Calculated properties

Q: What does r²SCAN+rVV10 give for a surface O atom (bonded to Si, and to Si of the adsorbate; 0.8 Å below the adsorbate-free surface's top heavy atom) beside reacted SiCl4 (split into Cl3Si (on O) and Cl (on Si)) on dried a-SiO₂ slab with a free OH coverage of 1.4 nm⁻² and strained Si exposed at the surface (coverage 0.69 per nm²) (remark: one small patch, and a learned potential made the glass; the surface is metastable, as it has a lower form; other products may be lower)?
A: The O–Si bond length is 1.63 angstrom and the bond length between surface O and adsorbate Si is 1.60 angstrom.